Simulation summary

r²SCAN predicts that a Si_i center in hexagonal NbSi2 (P6222) (remark: not checked against measurements) has an effective formation energy (stoichiometric crystal at 300 °C) of 3.16 eV.
GGA-PBEsol gives the Si adatom on Ni/Si-terminated fluorite NiSi2(331) (ideal cut, lowest-energy termination) (remark: not checked against measurements; which defect holds an off-stoichiometry is unsure; this ideal face wouldn't be stable in equilibrium) an effective formation energy (against the bulk, stoichiometric crystal at 300 °C) of 0.23 eV.